HfZrTi2O8 [Imm2], -0.8% biaxial strain in the (001) plane by MACE-MPA-0 (machine-learned potential) => E_strain 1.509 meV per atom, mean in-plane stress (negative in compression) -2.592 GPa
příbramite (CuSbSe2) [Pnma], +3% biaxial strain in the (001) plane, other dimensions held by r2SCAN => E_strain 13.20 meV per atom, mean in-plane stress (negative in compression) 2.826 GPa